Sr2Ga3 (Cmcm)
functional: DFT-r2SCAN
crystal density: 4.58 g/cm3
E_compound − E_competing phases: 9 meV/atom
energy of cohesion: 2.97 eV per atom
DOS(EF): 0.51 per eV per atom

Se11Br2 (C2)
functional: r2SCAN+rVV10
lattice energy: 242.2 kJ/mol

CuAu3S2 (C2/c)
functional: DD-r2SCANH with spin-orbit coupling
energy by which the lowest direct gap exceeds the band gap with the DD-r2SCANH functional: 0.00 eV

YbBr2 (P42/mnm)
functional: DFT-r2SCAN
crystal density: 5.49 g/cm3
E_compound − E_competing phases: 19 meV/atom
energy of cohesion: 3.74 eV per atom

YbLu2O4 (Fd-3m)
functional: r2SCANh
enthalpy of formation: -3.7 eV per atom

TlBiP2S6 (P21)
functional: r2SCAN+rVV10
net magnetization: 0.0 μB per atom

Rb3NiO3 (Amm2)
functional: DFT-r2SCAN
atomic volume: 21 A^3/atom

nantokite (CuCl)
functional: DFT-HSE06
calculated direct band gap: 2.41 eV
experiment: band gap 3.4 eV (zincblende)